Computed values

1. cubic Co₂HfSi (Fm3̄m): r²SCAN mean Bader basin volume (Co) 12.7 Å³, mean Bader basin volume (Hf) 11.9 Å³, mean Bader basin volume (Si) 14.6 Å³
2. orthorhombic LuTc₄Ge₂ (Cmmm): r²SCAN mean Bader basin volume (Lu) 15.6 Å³, mean Bader basin volume (Tc) 15.8 Å³, mean Bader basin volume (Ge) 19.3 Å³
3. tetragonal rubidium calcium tantalate (P4/mmm): r²SCAN mean Bader basin volume (Rb) 28.2 Å³, mean Bader basin volume (Ca) 12.3 Å³, mean Bader basin volume (Ta) 9.2 Å³, mean Bader basin volume (O) 15.0 Å³
4. rhombohedral LaRhPt₂ (R3̄m): r²SCAN mean Bader basin volume (La) 19.7 Å³, mean Bader basin volume (Rh) 16.8 Å³, mean Bader basin volume (Pt) 19.5 Å³
5. trigonal NaAgMnBr₆ (P312): r2SCAN+U+rVV10 mean Bader basin volume (Na) 9.8 Å³, mean Bader basin volume (Ag) 16.5 Å³, mean Bader basin volume (Mn) 11.5 Å³, mean Bader basin volume (Br) 35.7 Å³
6. tetragonal Ta₄Nb₄Ru (I4/mmm): r²SCAN mean Bader basin volume (Ta) 17.3 Å³, mean Bader basin volume (Nb) 16.8 Å³, mean Bader basin volume (Ru) 19.7 Å³
7. Tl2HgSiS4 (I-42m): r2SCAN+rVV10 mean Bader basin volume (Tl) 26.5 Å³, mean Bader basin volume (Hg) 23.1 Å³, mean Bader basin volume (Si) 5.9 Å³, mean Bader basin volume (S) 27.9 Å³
8. orthorhombic ordered Mg₀.₅Zn₀.₅Al₃ (Amm2): r²SCAN mean Bader basin volume (Mg) 5.8 Å³, mean Bader basin volume (Zn) 19.2 Å³, mean Bader basin volume (Al) 17.8 Å³
9. monoclinic Tl₂Sc₂HfTe₆ (C2/m): r2SCAN+rVV10 mean Bader basin volume (Tl) 31.8 Å³, mean Bader basin volume (Sc) 11.9 Å³, mean Bader basin volume (Hf) 15.1 Å³, mean Bader basin volume (Te) 42.4 Å³
10. kesterite Ag₂ZnGeSe₄: r²SCAN mean Bader basin volume (Ag) 23.5 Å³, mean Bader basin volume (Zn) 14.9 Å³, mean Bader basin volume (Ge) 16.2 Å³, mean Bader basin volume (Se) 30.2 Å³
11. tetragonal ordered In₀.₅Al₀.₅F₂ (P4/mmm): r²SCAN mean Bader basin volume (In) 26.4 Å³, mean Bader basin volume (Al) 3.0 Å³, mean Bader basin volume (F) 13.6 Å³
12. tetragonal Ag₁₂Al₃Sn (P4/mmm): r²SCAN mean Bader basin volume (Ag) 18.2 Å³, mean Bader basin volume (Al) 12.1 Å³, mean Bader basin volume (Sn) 20.3 Å³
13. trigonal Nb₃Co₈Al (P3m1): r²SCAN mean Bader basin volume (Nb) 14.2 Å³, mean Bader basin volume (Co) 12.6 Å³, mean Bader basin volume (Al) 9.7 Å³
14. orthorhombic Zr₂CuAu (Pmma): r²SCAN mean Bader basin volume (Zr) 17.1 Å³, mean Bader basin volume (Cu) 16.9 Å³, mean Bader basin volume (Au) 22.8 Å³
15. tetragonal Y₃Sn₂ (P4/mbm): r²SCAN mean Bader basin volume (Y) 21.1 Å³, mean Bader basin volume (Sn) 39.7 Å³
16. Sr2NiRuIn4 (Amm2): r²SCAN mean Bader basin volume (Sr) 19.9 Å³, mean Bader basin volume (Ni) 19.4 Å³, mean Bader basin volume (Ru) 24.8 Å³, mean Bader basin volume (In) 26.9 Å³
17. tetragonal NiIr₂ (I4/mmm): r²SCAN mean Bader basin volume (Ni) 9.7 Å³, mean Bader basin volume (Ir) 14.7 Å³
18. triclinic Zn₄Ga₄Al₃ (P1̄): r²SCAN mean Bader basin volume (Zn) 16.9 Å³, mean Bader basin volume (Ga) 18.4 Å³, mean Bader basin volume (Al) 13.4 Å³
19. GdOsIrSi2 (I-4m2): r²SCAN mean Bader basin volume (Gd) 16.2 Å³, mean Bader basin volume (Os) 21.5 Å³, mean Bader basin volume (Ir) 21.8 Å³, mean Bader basin volume (Si) 12.1 Å³
20. Sr2PdAgAl4 (Amm2): r²SCAN mean Bader basin volume (Sr) 20.9 Å³, mean Bader basin volume (Pd) 34.2 Å³, mean Bader basin volume (Ag) 32.0 Å³, mean Bader basin volume (Al) 19.2 Å³
21. trigonal Ag₃I₂Cl (P3m1): r2SCAN+rVV10 mean Bader basin volume (Ag) 24.9 Å³, mean Bader basin volume (I) 42.4 Å³, mean Bader basin volume (Cl) 29.6 Å³
22. tetragonal HfMoSn₄ (I4/mcm): r²SCAN mean Bader basin volume (Hf) 16.4 Å³, mean Bader basin volume (Mo) 18.6 Å³, mean Bader basin volume (Sn) 25.2 Å³
23. tetragonal YCo₄Sn₄Ge₂ (I4̄2m): r²SCAN mean Bader basin volume (Y) 15.1 Å³, mean Bader basin volume (Co) 13.5 Å³, mean Bader basin volume (Sn) 21.5 Å³, mean Bader basin volume (Ge) 18.1 Å³
24. orthorhombic Mg₅Pd₂Sn₄ (Pbam): r²SCAN mean Bader basin volume (Mg) 6.6 Å³, mean Bader basin volume (Pd) 28.2 Å³, mean Bader basin volume (Sn) 34.2 Å³